Task: estimate the DFT (r2SCAN) result for Heusler Ru2MnGa [Fm-3m].
Answer: 450 nm reflectance 59 %, 550 nm reflectance 57 %, 633 nm reflectance 58 % and 650 nm reflectance 59 %

Task: estimate the DFT (r2SCAN) result for YSc3Ni8 [P3m1].
Answer: 450 nm reflectance 58 %, 550 nm reflectance 62 %, 633 nm reflectance 61 % and 650 nm reflectance 62 %

Q: What does DFT (r2SCAN) give for Y2Mg3Al2 [Cmmm]?
A: The 450 nm reflectance is 63 %, the 550 nm reflectance is 64 %, the 633 nm reflectance is 65 % and the 650 nm reflectance is 66 %.

Q: What does DFT (r2SCAN) give for V3Ru3Si2 [R3m]?
A: The 450 nm reflectance is 60 %, the 550 nm reflectance is 56 %, the 633 nm reflectance is 55 % and the 650 nm reflectance is 55 %.